First-principles data

We ran HSE06 with spin-orbit coupling where it matters, at 300 K on In2TeS4 in C2/m (carriers: both) and found that its density of states effective mass for electrons mde with the HSE06 hybrid functional is 0.28 m₀ and its hole density-of-states effective mass (HSE06) is 2.25 m₀.

We ran HSE06 with spin-orbit coupling where it matters, at 300 K on MgBeSn2As4 in I-4 and found that its density of states effective mass for electrons mde with the HSE06 hybrid functional is 0.29 m₀.

When thiogallate-type cadmium aluminum selenide is calculated with HSE06 with spin-orbit coupling where it matters, at 300 K, the density of states effective mass for electrons mde with the HSE06 hybrid functional is 0.22 m₀.

We ran HSE06 with spin-orbit coupling where it matters, at 300 K on thortveitite-type In2Ge2O7 in C2/m and found that its density of states effective mass for electrons mde with the HSE06 hybrid functional is 0.28 m₀.

When diamond cubic Si in Fd-3m is calculated with HSE06 with spin-orbit coupling where it matters, at 300 K, the density of states effective mass for electrons mde with the HSE06 hybrid functional is 1.07 m₀.

When BaZnPF in P4/nmm is calculated with HSE06 with spin-orbit coupling where it matters, at 300 K, the density of states effective mass for electrons mde with the HSE06 hybrid functional is 0.39 m₀.

We ran HSE06 with spin-orbit coupling where it matters, at 300 K on ilmenite-type magnesium metastannate and found that its density of states effective mass for electrons mde with the HSE06 hybrid functional is 0.32 m₀.

We ran HSE06 with spin-orbit coupling where it matters, at 300 K on LaCdAsO in P4/nmm (carriers: electrons) and found that its density of states effective mass for electrons mde with the HSE06 hybrid functional is 0.45 m₀.

We ran HSE06 with spin-orbit coupling where it matters, at 300 K on MgIn2S4 (magnesium thioindate) in Fd-3m and found that its density of states effective mass for electrons mde with the HSE06 hybrid functional is 0.69 m₀.

When Ba3Ge2As4 in P21/c is calculated with HSE06 with spin-orbit coupling where it matters, at 300 K, the density of states effective mass for electrons mde with the HSE06 hybrid functional is 1.45 m₀.

When Pb3TiO5 in P2_1 (carriers: electrons) is calculated with HSE06 with spin-orbit coupling where it matters, at 300 K, the density of states effective mass for electrons mde with the HSE06 hybrid functional is 2.67 m₀.